Simulation summary

Formula  System  Functional  Remark  Lower limit of log10 of the uptake rate on Ru(0001) over that on hydroxylated Si3N4 (250 °C)  Lower limit of log10 of the uptake rate on Ru(0001) over that on hydroxylated Si3N4 (350 °C)  Upper limit of log10 of the uptake rate on Ru(0001) over that on hydroxylated Si3N4 (250 °C)  Upper limit of log10 of the uptake rate on Ru(0001) over that on hydroxylated Si3N4 (350 °C)
clean Ru(0001) versus OH/NH-terminated β-Si<sub>3</sub>N<sub>4</sub>(0001) (6.0 and 6.0 nm⁻², respectively)  initial uptake of tricarbonyl(trimethylenemethane)ruthenium after the inhibitor aniline (100 Pa; a layer with a one-molecule gap in each cell wherever it stays), P<sub>prec</sub> = 10 Pa  transition-state theory on rev-vdW-DF2//r²SCAN+rVV10 (no better than guessing on published processes)  this method missed its lab check on sticking probabilities; first steps on ideal surfaces, not a film's selectivity; the limits are for a further step that takes 1 s or no time; the slab has a lower form; this approach missed its lab check on selectivity; uptake on Ru(0001) may be too high; uptake on hydroxylated Si3N4 may be too low  13.0  11.6  15.4  14.6